We ran HSE06 on MnGe4S5 in I4 (spins alternating (001) planes) and found that its computed energy gap is 1.0 eV.
We ran HSE06 on RhAsS in Pmn21, No. 31 and found that its computed energy gap is 0.8 eV. Experiment gives RhAsS (phase not stated) a band gap of 1.2 eV.
When MgZnSeTe in Pmm2, No. 25 is calculated with HSE06, the computed energy gap is 2.2 eV.
When Ti2O3 in Ia-3, No. 206 is calculated with r²SCAN, the computed energy gap is 0.0 eV. Experiment gives Ti2O3 (phase not stated) a band gap of 0.2 eV (semiconducting phase below 390 K).
We ran GGA-PBEsol on Al3B4N6As in R3m, No. 160 ((0001)-plane biaxial strain: +1.6%, cell clamped out of plane) and found that its computed energy gap is 0.0 eV.
When 36H-SiC in P3m1 (-2.25% biaxial strain in the (0001) plane) is calculated with DD-PBE0 (remark: doubtful: the cell may not be fully relaxed), the computed energy gap is 2.6 eV. In experiments on unstrained SiC (4H, P63mc), the band gap is 3.2 eV (298 K).
When AuZrPO5 in C2/c, No. 15 is calculated with DD-RSH-CAM, the computed energy gap is 5.2 eV.
When GeBiSe3 in R-3 is calculated with GW (G0W0@HSE06), the computed energy gap is 1.3 eV.